DFT results

[scalar-relativistic r²SCAN] free pair of neutral nitrogen and scandium atoms, lowest state found, impact parameter b = 0, vs. Ecm (remark: not checked against measurements; the basis may hold a barely bound electron too tightly): minimum internuclear distance at a collision energy of 300 eV = 0.543 Å
[scalar-relativistic Hartree-Fock] an isolated pair of neutral Mo and Ba atoms, lowest electronic state found, head-on collision, by centre-of-mass energy (remark: not checked against measurements): minimum internuclear distance at a collision energy of 3 eV = 2.366 Å, minimum internuclear distance at a collision energy of 10 eV = 1.881 Å, minimum internuclear distance at a collision energy of 30 eV = 1.567 Å, minimum internuclear distance at a collision energy of 100 eV = 1.260 Å, minimum internuclear distance at a collision energy of 300 eV = 0.985 Å, minimum internuclear distance at a collision energy of 1000 eV = 0.716 Å
[scalar-relativistic MP2] free pair of neutral iodine and hafnium atoms, lowest state found, impact parameter b = 0, vs. Ecm (remark: not checked against measurements): minimum internuclear distance at a collision energy of 300 eV = 0.996 Å, minimum internuclear distance at a collision energy of 1000 eV = 0.743 Å
[scalar-relativistic MP2] free pair of neutral beryllium and platinum atoms, lowest state found, impact parameter b = 0, vs. Ecm (remark: not checked against measurements): minimum internuclear distance at a collision energy of 300 eV = 0.587 Å, minimum internuclear distance at a collision energy of 1000 eV = 0.3933 Å, minimum internuclear distance at a collision energy of 3000 eV = 0.2521 Å
[scalar-relativistic PBE0] free pair of neutral selenium and lutetium atoms, lowest state found, impact parameter b = 0, vs. Ecm (remark: not checked against measurements): minimum internuclear distance at a collision energy of 1000 eV = 0.669 Å, minimum internuclear distance at a collision energy of 3000 eV = 0.4922 Å
[scalar-relativistic ωB97M-V] an isolated pair of neutral Mg and Mo atoms, lowest electronic state found, head-on collision, by centre-of-mass energy (remark: not checked against measurements): minimum internuclear distance at a collision energy of 1 eV = 2.228 Å, minimum internuclear distance at a collision energy of 3 eV = 1.976 Å, minimum internuclear distance at a collision energy of 10 eV = 1.602 Å, minimum internuclear distance at a collision energy of 30 eV = 1.290 Å, minimum internuclear distance at a collision energy of 100 eV = 0.992 Å, minimum internuclear distance at a collision energy of 300 eV = 0.723 Å
[scalar-relativistic MP2] free pair of neutral vanadium and ruthenium atoms, lowest state found, impact parameter b = 0, vs. Ecm (remark: not checked against measurements): minimum internuclear distance at a collision energy of 100 eV = 0.988 Å, minimum internuclear distance at a collision energy of 300 eV = 0.794 Å, minimum internuclear distance at a collision energy of 1000 eV = 0.592 Å, minimum internuclear distance at a collision energy of 3000 eV = 0.4088 Å
[scalar-relativistic PBE0] free pair of neutral hydrogen and nickel atoms, lowest state found, impact parameter b = 0, vs. Ecm (remark: not checked against measurements): minimum internuclear distance at a collision energy of 1 eV = 0.980 Å, minimum internuclear distance at a collision energy of 3 eV = 0.911 Å, minimum internuclear distance at a collision energy of 10 eV = 0.771 Å, minimum internuclear distance at a collision energy of 30 eV = 0.600 Å, minimum internuclear distance at a collision energy of 100 eV = 0.4193 Å, minimum internuclear distance at a collision energy of 300 eV = 0.2813 Å
[scalar-relativistic ωB97M-V] free pair of neutral boron and yttrium atoms, lowest state found, impact parameter b = 0, vs. Ecm (remark: not checked against measurements): minimum internuclear distance at a collision energy of 1000 eV = 0.3742 Å, minimum internuclear distance at a collision energy of 3000 eV = 0.2273 Å
[scalar-relativistic Hartree-Fock] free pair of neutral silicon and niobium atoms, lowest state found, impact parameter b = 0, vs. Ecm (remark: not checked against measurements): minimum internuclear distance at a collision energy of 1 eV = 1.953 Å, minimum internuclear distance at a collision energy of 3 eV = 1.805 Å, minimum internuclear distance at a collision energy of 10 eV = 1.563 Å, minimum internuclear distance at a collision energy of 30 eV = 1.308 Å, minimum internuclear distance at a collision energy of 100 eV = 1.027 Å, minimum internuclear distance at a collision energy of 300 eV = 0.762 Å
[scalar-relativistic r²SCAN] free pair of neutral tellurium and iodine atoms, lowest state found, impact parameter b = 0, vs. Ecm (remark: not checked against measurements): minimum internuclear distance at a collision energy of 1000 eV = 0.747 Å, minimum internuclear distance at a collision energy of 3000 eV = 0.536 Å
[scalar-relativistic PBE0] free pair of neutral hydrogen and zirconium atoms, lowest state found, impact parameter b = 0, vs. Ecm (remark: not checked against measurements): minimum internuclear distance at a collision energy of 1 eV = 1.243 Å, minimum internuclear distance at a collision energy of 3 eV = 1.150 Å, minimum internuclear distance at a collision energy of 10 eV = 0.965 Å, minimum internuclear distance at a collision energy of 30 eV = 0.750 Å, minimum internuclear distance at a collision energy of 100 eV = 0.519 Å, minimum internuclear distance at a collision energy of 300 eV = 0.3301 Å